First-principles data

Compound; Space group; System; Theory; Electronic DOS in a window of about ±0.2 eV centered on the Fermi energy [states/eV per atom]; Uniaxial normal stress (compression negative) [GPa]
Ta-Nb-Ru compound TaNb4Ru5; P2/m; ε_[001] = +0.8%, uniaxial; PBEsol; 0.659; 1.984